compound  space group  theory  result
LaFeSi₂  #63  r2SCAN meta-GGA  log-log slope of magnetic moment versus volume 1.40; bulk modulus B 95.6 GPa
Fr₂(OH)Cl  #11  r2SCAN+rVV10  me* 0.33 m_e